Calculated properties

ilmenite-type ZnTiO3 (space group R-3) by vdW-DF3-opt2 -> formation energy from the elements -2.59 eV/atom; vs experiment: formation enthalpy = -309.1 kcal/mol (298 K)
Nb-Ru compound Nb8Ru (space group No. 139) by isotropic Eliashberg theory in r2SCAN -> r2SCAN-based isotropic Migdal–Eliashberg critical temperature corrected for spin-orbit interaction where applicable 5.0 K
Ba2YAgO4 (space group P4/mmm) by HSE06, on the structure from r2SCAN -> high-frequency dielectric constant (HSE06) 3.84
scandium titanium nitride Sc3TiN4 (space group No. 65) by G0W0@r2SCAN -> hot-electron lifetime at 2 eV (G0W0) 3.3 fs, electron λ_inel (2 eV, G₀W₀) 1.1 nm, electron λ_inel (5 eV, G₀W₀) 0.57 nm, quasihole lifetime at 2 eV from one-shot GW 25.6 fs, inelastic scattering length of holes at 2 eV in the G0W0 approximation 12.3 nm
PbCr4S8 (space group F-43m) by r2SCAN meta-GGA -> V/N 20.6 Å³/atom
CaAlSiH (space group No. 156) by r2SCAN+rVV10 -> theoretical E_P at the smallest direct gap 1.77 eV
indium gallium telluride InGa2Te3 (space group No. 12) by r2SCAN meta-GGA -> formation energy from the elements -0.44 eV/atom
In3AsP2 (space group No. 44) by r2SCAN+rVV10 -> rigidity modulus 32 GPa, E 83 GPa
copper cadmium aluminum telluride CuCdAlTe3 (space group No. 8) by r2SCAN+rVV10 -> net magnetization 0.00 Bohr magnetons per atom
lanthanum cobalt germanide LaCo5Ge3 (space group No. 63) by r2SCAN meta-GGA -> flat-surface absorptance averaged over the solar spectrum 45 %, light transmittance τ_v of a layer of thickness 10 nm under daylight illumination 25 %, plasmonic figure of merit −ε′/ε″ at 633 nm 0.02, reflectance at 633 nm 55 %, avg. imaginary dielectric constant from band-to-band transitions (800–2500 nm) 36.4, average C_abs/V of a small sphere in water (λ = 700–1350 nm) 4.6 μm² per μm³
strontium fluoride Sr2F5 (space group No. 72), (1 1 0) surface by r2SCAN meta-GGA -> surface formation energy 0.57 J m⁻²
Hf2O (space group Pnnm), (201) surface by r2SCAN meta-GGA -> E_vac − E_F 3.10 eV
CuAu-type In0.5Ga0.5As by HSE06 hybrid DFT -> V/N 25.6 Å³/atom
indium chromium selenide InCr4Se8 (space group No. 216) by r2SCAN meta-GGA -> density ρ 5.32 g/cm³, E_hull (compound itself excluded from the hull) -1 meV atom⁻¹, atomisation energy per atom 3.59 eV/atom, DOS(E_F) 0.61 per eV per atom
Mn-Fe-Ga compound Mn2FeGa3 (space group No. 64) by r2SCAN meta-GGA -> formation energy from the elements -0.19 eV/atom
Y-Ir-Zn compound Y2IrZn (space group No. 11) by r2SCAN meta-GGA -> Drude plasma frequency calculated with r2SCAN 3.49 eV, 300 K resistivity of 8-nm-wide square nanowires calculated with the r²SCAN functional 44.6 uOhm cm, ρ_ph(77 K) from Ziman's resistivity formula 9.52 uOhm cm, Drude relaxation time at room temperature (r2SCAN) 8.4 fs, r2SCAN relative temperature coefficient of the electron-phonon resistivity, d(ln ρ)/dT, at room temperature 0.347 % per K, resistivity ratio of the least conductive to the most conductive direction at the r2SCAN level 2.49